When Sn₂GeS₆ in No. 148 (P = 1 GPa) is calculated with DFT-HSE06, the calculated smallest direct gap is 2.161 eV.